{"compound": "rhombohedral AgCu8", "space_group": "#148", "system": "(0001) surface plane, 6.3 Å film", "method": "SOGGA", "remark": "doubtful: it includes the strain energy of another functional's geometry", "surface energy σ [J m⁻²]": 1.77}
{"compound": "tetragonal rubidium silver bismuth chloride", "space_group": "#87", "system": "(100) surface plane, 14.6 Å film", "method": "SG4", "remark": "doubtful: it includes the strain energy of another functional's geometry", "surface energy σ [J m⁻²]": 0.15}
{"compound": "LaPdGa4", "space_group": "Cmcm", "system": "(110) surface, 12.5 Å film", "method": "PET-OMat-S (machine-learned potential)", "surface energy σ [J m⁻²]": 0.85}
{"compound": "monoclinic CaMnF6", "space_group": "#12", "system": "(100) surface plane, 11.7 Å film", "method": "DFT-HSE06", "surface energy σ [J m⁻²]": 0.30}
{"compound": "trigonal NiAuIn2", "space_group": "#164", "system": "(11-20) surface plane, 8.3 Å film", "method": "DFT-HSE06", "remark": "doubtful: it includes the strain energy of another functional's geometry", "surface energy σ [J m⁻²]": 0.89}
{"compound": "monoclinic Sc8RuCu2", "space_group": "#12", "system": "(110) surface plane, 8.9 Å film", "method": "DFT-r2SCAN", "surface energy σ [J m⁻²]": 1.57}
{"compound": "CsCl-type LaTl", "space_group": "Pm-3m", "system": "(110) surface, 5.5 Å film", "method": "PET-OMAD-S (machine-learned potential)", "surface energy σ [J m⁻²]": 0.62}
{"compound": "triclinic Ag5In2Sn2", "space_group": "#2", "system": "(010) surface plane, 5.1 Å film", "method": "DFT-HSE06", "remark": "doubtful: it includes the strain energy of another functional's geometry", "surface energy σ [J m⁻²]": 0.51}
{"compound": "tetragonal ordered Sr0.8Ca0.2S", "space_group": "#139", "system": "(100) surface plane, 6.3 Å film", "method": "HISS", "remark": "doubtful: it includes the strain energy of another functional's geometry", "surface energy σ [J m⁻²]": 0.98}
{"compound": "Fe3Al2Si", "space_group": "P63/mmc", "system": "(10-10) surface, 4.1 Å film", "method": "MACE-MPA-0 (machine-learned potential)", "surface energy σ [J m⁻²]": 1.82}
{"compound": "naquite (iron monosilicide)", "system": "(001) surface plane, 8.8 Å film", "method": "MACE-MPA-0 (machine-learned potential)", "surface energy σ [J m⁻²]": 2.09}
{"compound": "hexagonal Ti2TaZn6", "space_group": "#191", "system": "(10-10) surface plane, 6.3 Å film", "method": "r2SCAN+SOC", "surface energy σ [J m⁻²]": 1.79}
{"compound": "tetragonal ordered In0.8Ga0.2P", "space_group": "#82", "system": "(100) surface plane, 9.1 Å film", "method": "PET-MAD-S 1.6+D3(BJ) (machine-learned potential)", "surface energy σ [J m⁻²]": 1.21}
{"compound": "tetragonal Sr2ScO3Cl", "space_group": "#129", "system": "(100) surface plane, 6.1 Å film", "method": "DFT-r2SCAN", "surface energy σ [J m⁻²]": 0.93}
{"compound": "tetragonal magnesium sulfate", "space_group": "#141", "system": "(110) surface plane, 11.6 Å film", "method": "DFT-PBEsol", "surface energy σ [J m⁻²]": 0.44}
{"compound": "tetragonal Cu5Zn2Al", "space_group": "#139", "system": "(100) surface plane, 3.7 Å film", "method": "DFT-PBEsol", "surface energy σ [J m⁻²]": 1.61}
{"compound": "tetragonal Sc2RuBi", "space_group": "#123", "system": "(110) surface plane, 4.6 Å film", "method": "DFT-PBEsol", "surface energy σ [J m⁻²]": 1.26}
{"compound": "monoclinic Pd2Au3Sn2", "space_group": "#12", "system": "(010) surface plane, 8.7 Å film", "method": "DFT-r2SCAN", "remark": "doubtful: it includes the strain energy of another functional's geometry", "surface energy σ [J m⁻²]": 0.98}
{"compound": "trigonal CaMg5As4", "space_group": "#164", "system": "(11-20) surface plane, 8.6 Å film", "method": "PBEsol+D3(BJ)", "remark": "doubtful: it includes the strain energy of another functional's geometry", "surface energy σ [J m⁻²]": 1.20}
{"compound": "Ta3Al2", "space_group": "P4/mbm", "system": "(100) surface, 17.3 Å film", "method": "HISS+SOC", "remark": "doubtful: it includes the strain energy of another functional's geometry", "surface energy σ [J m⁻²]": 3.16}
{"compound": "tetragonal BaRuIrAs2", "space_group": "#119", "system": "(100) surface plane, 8.2 Å film", "method": "DFT-r2SCAN", "surface energy σ [J m⁻²]": 1.16}
{"compound": "tetragonal Co4Pt3Pd2Ni", "space_group": "#123", "system": "(110) surface plane, 7.5 Å film", "method": "EAM (force field)", "surface energy σ [J m⁻²]": 2.23}
{"compound": "MgIrRhAl", "space_group": "F-43m", "system": "(110) surface, 8.5 Å film", "method": "vdW-DF2", "surface energy σ [J m⁻²]": 1.58}
{"compound": "Mg2GeSiO6", "space_group": "P21/c", "system": "(010) surface, 10.1 Å film", "method": "DFT (LDA)", "remark": "doubtful: it includes the strain energy of another functional's geometry", "surface energy σ [J m⁻²]": 1.75}
{"compound": "orthorhombic Y2Ni2Ga", "space_group": "#71", "system": "(100) surface plane, 8.3 Å film", "method": "HSE12s", "remark": "doubtful: it includes the strain energy of another functional's geometry", "surface energy σ [J m⁻²]": 1.41}
{"compound": "LiAlSe2", "space_group": "I-42d", "system": "(110) surface, 4.1 Å film", "method": "HSEsol", "remark": "doubtful: it includes the strain energy of another functional's geometry", "surface energy σ [J m⁻²]": 0.31}
{"compound": "cubic Ti6In2N", "space_group": "#225", "system": "(111) surface plane, 14.3 Å film", "method": "DFT-HSE06", "remark": "doubtful: it includes the strain energy of another functional's geometry", "surface energy σ [J m⁻²]": 1.76}
{"compound": "tetragonal CaPdPtGe2", "space_group": "#119", "system": "(100) surface plane, 8.6 Å film", "method": "DFT-HSE06", "remark": "doubtful: it includes the strain energy of another functional's geometry", "surface energy σ [J m⁻²]": 0.95}
{"compound": "tetragonal Sc2Zn2Al", "space_group": "#127", "system": "(100) surface plane, 13.4 Å film", "method": "AM05", "remark": "doubtful: it includes the strain energy of another functional's geometry", "surface energy σ [J m⁻²]": 1.74}
{"compound": "orthorhombic TaNb5Mo6", "space_group": "#71", "system": "(001) surface plane, 6.8 Å film", "method": "DFT-PBEsol", "surface energy σ [J m⁻²]": 2.96}
{"compound": "cubic Ra2CaSeO6", "space_group": "#225", "system": "(110) surface plane, 5.9 Å film", "method": "DFT-PBEsol", "surface energy σ [J m⁻²]": 1.11}
{"compound": "tetragonal Fe2Ir3Zn", "space_group": "#123", "system": "(110) surface plane, 5.7 Å film", "method": "DFT-r2SCAN", "remark": "doubtful: it includes the strain energy of another functional's geometry", "surface energy σ [J m⁻²]": 2.39}